Computed values

rubidium lithium bismuth oxide (RbLi6BiO6) (R-3m, #166) by MACE-MPA-0 (machine-learned potential) (remark: without LO-TO splitting) → maximum zone-center phonon frequency (no LO-TO splitting) 563 cm^-1
gold scandium selenide (AuScSe2) (P3m1, #156) by DFT-PBE (remark: doubtful: it relaxed to a cell whose proportions differ from the given one's by over 8%; without LO-TO splitting) → maximum zone-center phonon frequency (no LO-TO splitting) 294 cm^-1